crystal & case & theory & remark & result \\
\hline
bare W(110) & reaction Hf(NMe2)4 → Hf(NMe2)3* + NMe2* (Hf(NMe2)4 = tetrakis(dimethylamido)hafnium) at a full inhibitor layer of thiophene (bound by thiophene → C4H4S*; 2.7 per nm²), 1.48 nm² cell & rev-vdW-DF2//r2SCAN+rVV10 & not checked against measurements & apparent barrier (transition state vs. separated reactants) 0.77 eV; transition-state energy relative to the adsorbed state 1.62 eV; transition-state energy difference between the inhibited and uninhibited surfaces (inhibited − uninhibited, each at its best site) 3.77 eV \\
clean Ru(0001) surface & reaction HfCp(OMe)3 → C8H13HfO3* + H* (by C-H scission; HfCp(OMe)3 = (cyclopentadienyl)trimethoxohafnium) at a full inhibitor layer of (dimethylamino)trimethylsilane (bound by SiMe3(NMe2) → SiC5H14N* + ½ H2; 1.9 per nm²), less one molecule per cell,, supercell area of 1.57 nm² & optB88-vdW//r2SCAN+rVV10 & not checked against measurements; an unconfirmed saddle & apparent barrier (transition state vs. separated reactants) -1.46 eV; transition-state energy relative to the adsorbed state 0.61 eV; transition-state energy difference between the inhibited and uninhibited surfaces (inhibited − uninhibited, each at its best site) 0.35 eV \\
β-Si3N4(0001) surface with 6.0 NH2/nm² and 6.0 NH/nm² & reaction N-H* + Ir(acac)3 → N-Ir(acac)2* + Hacac (first ligand exchange), surface supercell of 1.50 nm² & r2SCAN+rVV10 & this method missed its lab check on barriers; a structure isn't fully relaxed & apparent activation energy (TS relative to the separated reactants) 0.89 eV \\
a-SiO2 with a surface OH coverage of 4.1 per nm² & reaction O-H* + HfI4 → O-HfI3* + HI at a full inhibitor layer of (dimethylamino)trimethylsilane (bound by SiMe3(NMe2) + H* → SiC3H9* + C2H7N; 2.8 per nm²), less one molecule per cell,, supercell area of 1.45 nm² & optB88-vdW//r2SCAN+rVV10 & not checked against measurements; one patch of a glass that a learned potential made; the slab has a lower form & apparent barrier (transition state vs. separated reactants) -0.18 eV; transition-state energy relative to the adsorbed state 0.62 eV; transition-state energy difference between the inhibited and uninhibited surfaces (inhibited − uninhibited, each at its best site) 0.69 eV; ΔE_r for forming the adsorbed products from the non-interacting reactants -0.57 eV; overall energy change of reaction from isolated reactants to isolated products -0.18 eV \\
a-Al2O3 with a surface OH coverage of 7.2 per nm² & reaction [C6H6N]* + Mo(cht)(CO)3 → [C6H6N]Mo(cht)(CO)2* + CO (Mo(cht)(CO)3 = tricarbonyl(cycloheptatriene)molybdenum) at a full inhibitor layer of aniline (bound by aniline + OH* → C6H6N* + H2O; 4.5 per nm²), supercell area of 1.11 nm² & r2SCAN+rVV10 & not checked against measurements; from a constrained structure, not a true saddle; one patch of a glass that a learned potential made; the slab has a lower form & apparent barrier (transition state vs. separated reactants) 5.20 eV; transition-state energy relative to the adsorbed state 5.79 eV \\